Simulation summary

* the sublimation 1/2 Ga2(C7H17N2)2H4(s) → GaC7H19N2(g) (C7H17N2 has SMILES CN(C)CC(C)(C)C[NH-]), molecular crystal, space group P21/c, 2 formula units per primitive cell: r2SCAN+rVV10//rev-vdW-DF2 (remark: the same calculation in rev-vdW-DF2 missed its lab check on differences between like compounds) magnitude of the static lattice energy (vibrations neglected) 123.1 kJ/mol, latent heat of sublimation at 298 K, estimated by subtracting 2RT from the static energy 118.1 kJ/mol
* CO2 adsorbed on Ir(111) precovered with 5.8 O per nm², 1.03 nm² cell: rev-vdW-DF2 longest oxygen-carbon bond length in the adsorbate 1.18 angstrom
* gas-phase dissociative electron attachment e⁻ + WO2Me2 → WO2Me⁻ + CH3: ωB97M-V//ωB97X-D3(BJ) (remark: not checked against measurements) thermochemical onset at 0 K 1.56 eV
* reduced-density amorphous InGaZnO4 (ρ = 5.24 g cm⁻³), Zn atom (with a share of the trapped electrons; neighbours O at 1.99, 2.03 and 2.12 Å; nearest metal Ga at 2.46 Å; 4.63 Å from the defect) at interstitial H (charge -1; as a hydroxyl; nearest metals In at 2.6 Å, In at 2.6 Å, Ga at 2.7 Å, Ga at 2.8 Å and In at 2.8 Å): r2SCAN ΔSCF (remark: not checked against measurements; a learned potential made the glass; metals trap two of the electrons, and in HSE06 such forms are almost never as stable as charge +1; without the cell's charged background, about 0.2 eV higher per unit of positive charge) Zn 2p core-level shift (CLS) from the mean Zn binding energy in the pristine film -0.02 eV
* YAl3N4 in Cm, B interstitial (B(i)), an ordered alloy, with the pure elements as reservoirs: rev-vdW-DF2 with HSE06 band edges (remark: a lower state may be missing; the guest may have taken a host atom's site; an unsure finite-size correction; not checked against measurements) formation energy with the Fermi level at midgap 0.44 eV, lowest-formation-energy charge state at midgap 3 e
* CH3NCH/Rh(111): rev-vdW-DF2 q_Bader(ads) -0.26 e, ΔΦ upon adsorption (1 adsorbate per 1.01 nm²) -0.84 eV, wavenumber of the stiffest harmonic adsorbate mode 3015 cm^-1
* sapphire (aluminum oxide), F-H pair (F(O)–H(i)), charge -2, C1 symmetry, local vibrational mode: the highest of 3, an asymmetric Al-H-Al stretch: PBEsol at r2SCAN's lattice (remark: rough, as the stretch pulls hard on its neighbours) harmonic wavenumber for a supercell of 80 lattice sites with single-k-point sampling 2364 cm^-1
* initially clean NiSi(010) (Pnma setting, b the shortest axis) after adsorption of 10.6 Cl/nm², removal of one surface atom as Ni(g), 1.13 nm² cell: r2SCAN+rVV10 (remark: not checked against measurements; a rebuilt layer, which a real surface needn't reach; an upper bound; the starting surface has a lower form) energy of removal at the most favourable site found, using surface ligands where any are needed 5.59 eV